Q: What does r2SCAN + T-matrix and Boltzmann transport give for a vacant O lattice site in ZnO (zinc(II) oxide) (neutral, defect concentration 1 × 10²⁰ cm⁻³) (remark: this method missed its lab check; the longest shear waves are probably too slow; a lower structure may have been missed; this charge state may not be the stable one)?
A: The average inverse relaxation time for phonon-defect scattering at 0.5 THz is 0.036 ns⁻¹ and the average inverse relaxation time for phonon-defect scattering at 1 THz is 0.40 ns⁻¹.

Task: estimate the DD-r2SCAN result for the hydrogen-fluorine pair (H_i–F_i) in m-hafnium dioxide (net spin moment: 1 μB for charge +1, 0 μB for charge 0) (remark: from an extrapolated curve; such values missed their lab check).
Answer: Franck–Condon energy EFC in final charge state +1, from the ground-state geometry of initial charge state 0 1.52 eV and SHR in charge state +1, from the geometry of charge state 0 47

Q: What does r2SCAN + spin-orbit coupling + Boltzmann transport with a constant mean free path give for NbPdSi in Pnma, orthorhombic (at the r2SCAN equilibrium geometry, lattice constants ordered b < a < c) (remark: the same calculation in r2SCAN missed its lab check)?
A: The Hall carrier concentration nH at 295 K (from the magnitude of the mean RH) is 2.04 ×10²² cm⁻³ and the 295 K Hall mobility per nm of MFP is 1.60 cm² V⁻¹ s⁻¹.

Task: estimate the r2SCAN + spin-orbit coupling result for HfPtGa in P-62c (r2SCAN structure).
Answer: average carrier speed at the Fermi level 2.65 ×10⁵ m/s

Task: estimate the HSE06 on r2SCAN geometries result for an O atom (bonded to 4 In at 2.13 to 2.29 Å) in a-In–Ga–Zn–O with cation ratio In:Ga:Zn = 5:1:6 (pristine, quenched model 4) (remark: such values missed their lab check; a learned potential made the glass).
Answer: oxygen-17 quadrupolar coupling C_Q 3.84 MHz

Q: What does transition-state theory on r2SCAN+rVV10 (no better than guessing on published processes) give for the initial uptake of tetraisopropoxohafnium with no inhibitor on uncovered Cu(111) compared with a SiOCH surrogate, methylated amorphous SiO2 carrying 2.8 Si-bound CH3 and 1.4 OH per nm² (10 Pa precursor partial pressure) (remark: this method missed its lab check on sticking probabilities; first steps on ideal surfaces, not a film's selectivity; one patch of a glass that a learned potential made; the slab may have a lower form; this approach missed its lab check on selectivity; uptake on Cu(111) may be too high)?
A: The lg of the substrate-to-substrate uptake rate ratio, Cu(111) divided by SiOCH, T = 150 °C is 0.0, the lg of the substrate-to-substrate uptake rate ratio, Cu(111) divided by SiOCH, T = 250 °C is 0.0 and the lg of the substrate-to-substrate uptake rate ratio, Cu(111) divided by SiOCH, T = 350 °C is 0.0.

Q: What does rev-vdW-DF2//r2SCAN+rVV10 give for the reaction SiH2I2 → SiH2I* + I* on bare Cu(111) (0.88 nm² cell) (remark: not checked against measurements)?
A: The adsorbed-product state energy with respect to the isolated reactants is -2.06 eV.

Q: What does ωB97X-D3(BJ) give for the transition state of the gas-phase addition MoO2(acac)2 + SiH4 → MoH(O)(SiH3O)(acac)2 (singlet path; acac: acetylacetonate)?
A: The Si···H separation in the bond undergoing cleavage is 1.57 Å, the Si-H Mayer bond order (breaking bond) is 0.58, the incipient Mo–H bond distance is 1.91 Å, the Mayer bond order between the bond-forming Mo and H atoms is 0.38, the incipient Si–O bond distance is 2.01 Å and the Mayer bond order between the bond-forming Si and O atoms is 0.47.

Task: estimate the RPBE result for an ordered alloy with B substituting for 1 of 16 Ge atoms in Ge (germanium) in Fd-3m, cubic (Ge15B (F-43m), uncharged cell).
Answer: mean lattice parameter ⟨a⟩ (host-cell basis) 5.688 Å

Q: What does DFT (PBEsol) give for Mn segregated to the coincidence interface between Cu(111) and N-terminated wurtzite AlN(000-1) (one solute per 0.72 nm² of interface, lattice-matched at 13:9 surface cells with a 13.9° twist, mismatch strain of -2.2% and -2.2% taken up by AlN) (remark: not checked against measurements; an idealized interface, with no sites tried inside the AlN)?
A: The segregation energy at the most stable site, relative to a substitutional site in bulk Cu (negative = favorable segregation) is -0.89 eV.

Q: What does LAK + Boltzmann transport with a constant relaxation time give for Al5Mo in R-3c, rhombohedral (DFT-r2SCAN optimised crystal structure) (remark: the same calculation in r2SCAN missed its lab check on Hall coefficients for a constant mean free path)?
A: The ordinary low-field Hall coefficient RH for B ∥ a at 295 K (negative for electrons) is -2.35 ×10⁻¹⁰ m³/C, the low-field ordinary RH (295 K, H ∥ c) is -2.38 ×10⁻¹⁰ m³/C and the ordinary RH at 295 K (low-field limit, directional average, negative if electron-like) is -2.36 ×10⁻¹⁰ m³/C.

Q: What does ωB97M-V//ωB97X-D3(BJ) give for gaseous Mo(CO)3(SMe2) (name: tricarbonyl(dimethyl sulfide)molybdenum) (remark: not checked against measurements)?
A: The AIE is 6.87 eV.

Q: What does scalar-relativistic LDA give for a neutral Cl atom interacting with a neutral Bi atom in vacuum (collision: head-on, energy: CM frame, electronic state: lowest found) (remark: not checked against measurements)?
A: The minimum internuclear distance at a collision energy of 300 eV is 0.872 Å, the minimum internuclear distance at a collision energy of 1000 eV is 0.627 Å and the minimum internuclear distance at a collision energy of 3000 eV is 0.4369 Å.

Task: estimate the HSE06 (relaxed in HSE06) result for substitutional H on an O site (H_O) in low-density amorphous InGaZnO4 (5.53 g/cm³) (Fermi energy set to the CBM, with respect to ½O2 and ½H2) (remark: a learned potential made the glass; not checked against measurements).
Answer: standard deviation of the site-dependent formation energy for the charge state q = +1 0.39 eV

Task: estimate the r2SCAN+rVV10 result for ZnO (wurtzite), Ca content 8.33% of cation sites ((0001) growth plane, -2% biaxial strain, one quasi-random Zn44Ca4O48 simulation cell, free of domain walls).
Answer: clamped-ion term e33^(0) -0.69 C/m², e33^int 1.86 C/m² and elastic constant C33 without internal-strain relaxation 321 GPa

Q: What does rev-vdW-DF2 give for subsurface interstitial H under the Ni-terminated δ-Ni2Si(100) surface (axes b < a < c, 1.9 H atoms/nm², most stable site 2.15 to 4.3 Å deep)?
A: The vertical offset of H above the highest atoms of the clean substrate is -3.90 Å, the distance between H and the closest Ni atom is 1.65 Å, the distance between H and the closest Si atom is 1.93 Å and the partial charge on H from Bader analysis is -0.18 e.